Calculated properties

When SrSbAsO6 [P312] is calculated with PBEsol, the incompressibility is 107 GPa. When rock-salt SnAs [Fm-3m] (at 4 GPa) is calculated with PBEsol, the incompressibility is 92 GPa. We ran PBEsol on In2BaP2 [P63/mmc] and found that its incompressibility is 53 GPa. We ran HSE06 on Ni5Nb [F-43m] and found that its incompressibility is 230 GPa. We ran PBEsol on Li5InF8 [I-4m2] and found that its incompressibility is 78 GPa. We ran PBEsol on TlNb8 [Fmmm] and found that its incompressibility is 176 GPa. When MnPb2I6 [P-31m] is calculated with LDA, the incompressibility is 20 GPa. When InAlN2 [P-4m2] is calculated with PET-OMAD-S (machine-learned potential), the incompressibility is 163 GPa.